{"formula": "amorphous In-Zn mixed oxide with a molar In-to-Zn ratio of 1:3", "case": "O atom (bonded to 3 In and 1 Zn; 3.10 Å from the defect) at an O vacancy holding two H (charge +2; as one H on metal and a hydroxyl; the missing O was bonded to 1 In and 3 Zn; nearest metals Zn at 1.9 Å, Zn at 1.9 Å, In at 2.4 Å, Zn at 2.5 Å and Zn at 3.0 Å)", "xc": "HSE06 on r²SCAN geometries", "remark": "such values missed their lab check; a learned potential made the glass", "C_Q (e²qQ/h) of ¹⁷O [MHz]": -2.54}